We ran DFT-PBEsol on Sb substituting for Se (next to 2 Cd and 2 Hg) in Cd2HgSe2Te (space group Cm) (1 in 12) and found that its substitution energy is 1.6 eV. When a sheet of Hf2TiSe6 is calculated with DFT (LDA), the electron affinity is 5.5 eV. We ran HSE06+D3 on a nanosheet of RhTeBr (space group C2/m) (1-layer-thick film) and found that its ionization potential is 6.3 eV. When a niobium-on-arsenic substitution (Nb$_\text{As}$) (3-fold site) in As$_{2}$Se$_{3}$ (arsenic selenide) (space group C2/m) (1 out of 12) is calculated with r²SCAN+rVV10 (remark: doubtful), the substitution energy is -0.8 eV. We ran TASK on a nanosheet of Na$_{2}$PdCl$_{6}$ (sodium hexachloropalladate(IV)) (space group R-3) (2 layers thick) and found that its calculated band gap is 2.2 eV. When SrMoF$_{6}$ (space group Fm-3m) is calculated with TM, the spin polarisation near the Fermi level is 100 % and the largest spin moment on one atom is 1.698 μB. When Zn3Ga2Ge3N8 (space group Cmm2) is calculated with SG4, the density of states within about 0.4 eV of the Fermi level is 0.042 states/eV per atom. We ran PET-OMAD-S+D3(BJ) (machine-learned potential) on In$_{6}$Al$_{2}$Sb$_{3}$P$_{3}$As$_{2}$ (space group Cm) and found that its volume is 27 Å³ per atom. When the (010) surface of YBiO4 (space group C2/c) (16.6 Å film) is calculated with DFT-HSE06, the surface energy is 1.2 J/m². We ran DFT-PBEsol on Bi substituting for Te (5-fold site) in FeCr2Te4 (space group C2/m) (1 in 16) (remark: doubtful) and found that its substitution energy is 0.7 eV. We ran DFT-r2SCAN on a zirconium-on-titanium substitution (Zr$_\text{Ti}$) (site 3 of 4) in TiVO$_{3}$ (space group P1) (1 out of 8) (remark: not the ground state) and found that its substitution energy is -0.2 eV. We ran r²SCAN+SOC on a (11-20)-oriented BaLa$_{2}$Pt surface (space group R-3m) (thickness t = 10.6 Å) and found that its density of states within about 0.2 eV of the Fermi level is 1.532 states/eV per atom.